First-principles data

cubic V4SiS8 (F-43m, No. 216) / DFT (LDA) / net magnetization: 0.01 μB per atom
rhombohedral ZnMn2Y (R3m, No. 160) / optB86b-vdW / net magnetization: 0.00 μB per atom
trigonal CoBaSiO6 (P312, No. 149) / DFT-r2SCAN (remark: not the ground state) / net magnetization: 0.33 μB per atom
CrFeCoPb (F-43m) / DFT (LDA) / net magnetization: 0.76 μB per atom
tetragonal CuPdTi2 (P4/mmm, No. 123), in the Sc2PdCu lattice / AM05 / net magnetization: 0.00 μB per atom
CaMn2NAs (Cmcm) / DFT (LDA) (remark: not the ground state) / net magnetization: 0.51 μB per atom
MnFe2ZnN (P4/mmm), +2% biaxial strain in the (110) plane, other dimensions held / DFT-r2SCAN / net magnetization: 1.65 μB per atom
tetragonal AlSnMn (P42/mmc, No. 131) / v2-sregTM / net magnetization: 0.63 μB per atom